Computed values

InRhO₃ perovskite, (100) surface plane, 5.4-Å-thick slab by HISS → calculated energy gap 2.2 eV
Cu2P, (111) film, about 12 Å thick, with Pd for the outermost Cu by GGA-PBEsol → DOS within ~0.2 eV of EF 0.530 states/eV per atom
α-quartz GeO₂ in P3₁21, Mo_Ge, substitution level 1/9 by HSE → substitution energy 0.9 eV
Zr2Pt9Sn in P4/mmm by r²SCAN → lattice parameter a 4.020 Å, c-axis length 12.10 Å
Sb₃Te₂Se₂ in C2/m, (001) surface plane, 14.3-Å-thick slab by optB88-vdW → DOS within ~0.2 eV of EF 0.317 states/eV per atom
Pt₂Pd₈Bi in C2/m by r²SCAN → minimum interatomic distance 2.744 Å
HfZr4C5 in I4/mmm, (110) surface, 9.3 Å film by HSE (remark: doubtful: it includes the strain energy of another functional's geometry) → surface energy σ 1.8 J/m²
La₂Ni₂SbP in P6̄m2, Cu_Ni (next to 3 Sb), substitution level 1/8 by HSE → DOS within ~0.4 eV of EF 0.443 states/eV per atom
As₄S₃Te₃ in Cm, freestanding sheet, thickness of 2 layers by HSE06@PBE (remark: doubtful) → ionization potential 6.1 eV
Cd₃Hg₃S₅Te in P3m1, Al_Hg (site 3 of 3), substitution level 1/9 by HSE (remark: doubtful) → total spin magnetic moment of the cell 0.000 μ_B, largest single-site spin moment (m_max) 0.000 μ_B
SrFeB in P4/nmm, (100) surface, 9.2 Å film by optB88-vdW → work function 2.5 eV
FeCoAu₄ in Pm by HSE → calculated energy gap 0.0 eV
InAl3P3Sb in R3m, (11-20) surface, 10.1 Å film by r²SCAN → ionization potential 5.2 eV
SiGe in R3, neutral V_Ge (site 3 of 4), 48 atoms/cell by r²SCAN (remark: doubtful) → total spin magnetic moment of the cell 0.250 μ_B, largest single-site spin moment (m_max) 0.031 μ_B
Fe₂O₃, (100)-oriented film, roughly 10 Å in thickness, outermost Fe sites occupied by Al by GGA-PBEsol → net magnetization 0.3 μB/atom
NbWMo₃ in I4mm by PET-OMat-S (machine-learned potential) → V/N 16 Å³/atom
Hf3N in R-3c, (11-20) surface, 11.0 Å film by GGA-PBEsol → surface energy σ 2.6 J/m²
VAlO₃ in P2₁/m, (100) surface plane, 4.9-Å-thick slab by HSE (remark: not the ground state) → calculated energy gap 2.2 eV
Cu3AsS4 in P-43m by DFT-LDA → DOS within ~0.4 eV of EF 0.398 states/eV per atom
LiNbO₂ in R3m, (112̄0) surface plane, 7.2-Å-thick slab by GGA-PBEsol → ionization potential 3.2 eV
CrB-type ScSi, Be_Si, substitution level 1/14 by HSE (remark: doubtful: it includes the strain energy of another functional's geometry) → substitution energy 1.2 eV
Y₂Ta₂C₃ in C2/m, (001) surface plane, 10.9-Å-thick slab by SevenNet-0 (machine-learned potential) → surface energy σ 1.3 J/m²
Sn₃PtSSe₇ in P1, Cl_Se (site 7 of 7), substitution level 1/14 by HSE → calculated largest Eg near the Fermi energy 0.708 eV, calculated E_LUMO − E_HOMO 0.000 eV
Pt₂CuAl in Pmmm, neutral V_Cu, 32-atom host supercell, chemical potentials taken from the elemental phases by r2SCAN+SOC (remark: doubtful: it includes the strain energy of another functional's geometry) → defect formation energy 0.9 eV
SrIrCoO₆ in P312 by r²SCAN → DOS within ~0.4 eV of EF 0.590 states/eV per atom
NbRhAl₂ in Cmmm by DFT-LDA → DOS within ~0.4 eV of EF 0.395 states/eV per atom
Au₃InSnBi in R3, neutral Biᵢ, 24-atom host supercell, chemical potentials taken from the elemental phases by DFT-LDA (remark: doubtful: it includes the strain energy of another functional's geometry) → defect formation energy -0.3 eV
Ca₂Zr₃O₈ in C2/m, (100) surface plane, 10.5-Å-thick slab by GGA-PBEsol → electron affinity 0.8 eV
BaGa3 in P63/mmc, (10-11) surface, 10.9 Å film by r2SCAN+D3(BJ) → DOS within ~0.2 eV of EF 0.435 states/eV per atom
Sc₃SiSe in P2₁/m, (001) surface plane, 15.1-Å-thick slab by mBEEF → DOS within ~0.2 eV of EF 0.574 states/eV per atom
Rh₅Ge₇ in I4mm, Pb_Ge (site 1 of 3), substitution level 1/21 by PET-OMat-S (machine-learned potential) → substitution energy 1.0 eV
BaZn, (110) film, about 11 Å thick, with Zr for the outermost Ba by optB88-vdW → calculated energy gap 0.0 eV